Simulation summary

Within r²SCAN+U, Sr2Mn2O5 (Pbam, No. 55) is found to have a G of 81 GPa and an E of 199 GPa.
Within r2SCAN, CuMo2SbO8 (C2/c, No. 15) is found to have a surface oxygen vacancy formation energy of 3.44 eV.
Within r²SCAN+rVV10, Ba2NbSi2 (Ibam, No. 72) is found to have an average volume per atom of 32.1 Å3/atom.
Within r2SCAN, La3In5O12 (Ia-3d, No. 230) is found to have a formation enthalpy of -2.52 eV/atom.